- gaseous Si(allyl)Cl3⁺, doublet, cation of: (allyl)trichlorosilane: ωB97X-D3(BJ) largest Cl-Si-allyl angle 130 degrees